Calculated properties

DFT-LDA gives a Br-on-S substitution (Br$_{\mathrm{S}}$) (site 1 of 3) in LiBa$_2$AlS$_4$ [P2$_1$/m] (substitution level 1/16) (remark: doubtful: it includes the strain energy of another functional's geometry) a substitution energy of 0.85 eV. DFT (PBEsol) gives Mo substituting for V in ScAgV2O7 [C2] (1 in 6) a substitution energy of 2.32 eV. BEEF-vdW predicts that an Al-on-Ga substitution (Al$_{\mathrm{Ga}}$) in Ti$_2$Ga [I4/mmm] (substitution level 1/9) (remark: doubtful: it includes the strain energy of another functional's geometry) has a substitution energy of 0.19 eV. DFT (PBEsol) predicts that a Ti-on-In substitution (Ti$_{\mathrm{In}}$) in In$_2$GeSiO$_7$ [Cm] (substitution level 1/6) has a substitution energy of -3.06 eV. DFT (PBEsol) predicts that a Zn-on-Al substitution (Zn$_{\mathrm{Al}}$) (8-fold site) in NbRh$_2$Al$_3$ [P4/mmm] (substitution level 1/12) has a substitution energy of 0.98 eV. MACE-MPA-0 (machine-learned potential) gives a Si-on-Bi substitution (Si$_{\mathrm{Bi}}$) in BaBi$_3$ [Pm$\bar{3}$m] (substitution level 1/24) (remark: doubtful: the cell's symmetry or starting geometry may have kept it from a lower structure) a substitution energy of 1.42 eV. DFT (PBEsol) predicts that Al substituting for Ru in RuB2 [Pmmn] (1 in 8) has a substitution energy of 1.75 eV. r²SCAN+D3(BJ)-ATM predicts that Zr substituting for Ca in Ca2Al2O5 [Ima2] (1 in 8) has a substitution energy of 3.43 eV. DFT (PBEsol) gives an Al-on-Zn substitution (Al$_{\mathrm{Zn}}$) (site 2 of 2) in PtCu$_3$Zn$_4$ [Pmma] (substitution level 1/16) a substitution energy of -0.51 eV. DFT (PBEsol) predicts that Bi substituting for In (site 3 of 3) in In7Te10 [R32] (1 in 14) has a substitution energy of 0.73 eV. DFT (r2SCAN) predicts that Zr substituting for Ti in Ti2InN [P63/mmc] (1 in 16) has a substitution energy of 0.26 eV. r²SCAN+D3(BJ)-ATM gives a Sb-on-As substitution (Sb$_{\mathrm{As}}$) (site 2 of 2) in orpiment (As$_2$S$_3$) (substitution level 1/16) (remark: doubtful: it includes the strain energy of another functional's geometry) a substitution energy of -0.23 eV. r²SCAN+D3(BJ) gives an In-on-Sn substitution (In$_{\mathrm{Sn}}$) in KSnH [P$\bar{1}$] (substitution level 1/12) a substitution energy of 0.55 eV. DFT (PBEsol) predicts that a Pt-on-Cu substitution (Pt$_{\mathrm{Cu}}$) in Pd$_5$CuIn$_2$ [Pbam] (substitution level 1/4) has a substitution energy of 0.15 eV. DFT (r2SCAN) predicts that a Sn-on-In substitution (Sn$_{\mathrm{In}}$) (site 2 of 2) in YSc$_3$In$_2$N$_6$ [Pm] (substitution level 1/4) has a substitution energy of 1.13 eV. MACE-MPA-0 (machine-learned potential) predicts that an Ag-on-Ni substitution (Ag$_{\mathrm{Ni}}$) in delta-Al$_3$Ni$_2$ (substitution level 1/12) has a substitution energy of 1.77 eV. DFT (PBEsol) predicts that Se substituting for P in BaGaP2O8 [C2/m] (1 in 8) has a substitution energy of 4.50 eV. DFT (r2SCAN) predicts that S substituting for Se (next to 3 Mg and 3 Pb) in MgPbSe2 [C2/m] (1 in 16) has a substitution energy of -0.24 eV. hybrid DFT (HSE06) gives an Al-on-Ge substitution (Al$_{\mathrm{Ge}}$) in Ti$_3$Ir$_2$Ge$_3$ [P$\bar{6}$2m] (substitution level 1/9) a substitution energy of -0.01 eV. HSE06+D3(BJ) gives Te substituting for S (site 2 of 8) in MoVSn2S8 [P3m1] (1 in 32) a substitution energy of 1.41 eV. DFT (PBEsol) gives an Al-on-Si substitution (Al$_{\mathrm{Si}}$) (next to 3 Ge and 1 Si) in Sn$_3$Ge$_2$Si$_2$ [P1] (substitution level 1/8) a substitution energy of -0.10 eV. DFT (PBEsol) predicts that a Fe-on-Cu substitution (Fe$_{\mathrm{Cu}}$) (4-fold site) in SrCu$_7$O$_{12}$ [Im$\bar{3}$] (substitution level 1/14) has a substitution energy of -2.27 eV. hybrid DFT (HSE06) predicts that a Hg-on-Cu substitution (Hg$_{\mathrm{Cu}}$) in CuCdAlTe$_3$ [Cm] (substitution level 1/6) (remark: doubtful: it includes the strain energy of another functional's geometry) has a substitution energy of 1.46 eV. r²SCAN+SOC gives an Al-on-Mg substitution (Al$_{\mathrm{Mg}}$) (site 1 of 2) in MgCd$_2$ZnO$_4$ [Cm] (substitution level 1/4) (remark: doubtful: it includes the strain energy of another functional's geometry) a substitution energy of -1.11 eV. DFT (PBEsol) gives a Ta-on-Ti substitution (Ta$_{\mathrm{Ti}}$) (next to 6 Al and 8 Ti) in Ti$_3$Al$_2$ [R$\bar{3}$m] (substitution level 1/21) a substitution energy of 0.37 eV. SOGGA11 predicts that a Pb-on-Pd substitution (Pb$_{\mathrm{Pd}}$) in B2 PdCu (substitution level 1/16) has a substitution energy of -0.08 eV. PET-OMAD-S (machine-learned potential) gives Re substituting for Sn in Cu3Au-type Ni3Sn (1 in 8) a substitution energy of 0.97 eV. SevenNet-l3i5 (machine-learned potential) gives a Mn-on-Fe substitution (Mn$_{\mathrm{Fe}}$) in Ru$_2$FeAl [R$\bar{3}$m] (substitution level 1/8) a substitution energy of -0.02 eV. hybrid DFT (HSE06) gives Zr substituting for Hf in Hf2TiTaN [P4/mmm] (1 in 12) a substitution energy of 0.01 eV. PET-OMat-S (machine-learned potential) gives a Pb-on-Sb substitution (Pb$_{\mathrm{Sb}}$) (3-fold site) in YSb$_4$Te$_7$ [P$\bar{3}$m1] (substitution level 1/12) (remark: doubtful: it includes the strain energy of another functional's geometry) a substitution energy of -1.34 eV. r²SCAN+D3(BJ) predicts that a Bi-on-Se substitution (Bi$_{\mathrm{Se}}$) (site 3 of 4) in AuPSe$_4$ [P$\bar{1}$] (substitution level 1/24) has a substitution energy of 0.85 eV. DFT (PBEsol) gives a Si-on-Al substitution (Si$_{\mathrm{Al}}$) (site 2 of 2) in Ag$_3$CuAl$_2$ [P3m1] (substitution level 1/8) a substitution energy of 0.52 eV.